SiO2 (amorphous), one Kr atom, at one cell's lowest site, centred 3.05 Å from the nearest atom of the undisturbed glass, closest contact Kr to O 3.13 Å; PBE0-D3(BJ) on r2SCAN+rVV10 geometries (remark: not checked against measurements; a learned potential made the glass); binding energy of the dissolved species in the host (free gas as zero, negative if bound) -0.15 eV
excess Ga atom in non-crystalline Si2N2O, charge +3, Fermi level at mid-gap, mean over cells' lowest sites; HSE06 on r2SCAN geometries (remark: not checked against measurements; a learned potential made the glass; the guest binds to a flaw of the glass in some cells); solution energy relative to a free Ga atom 1.89 eV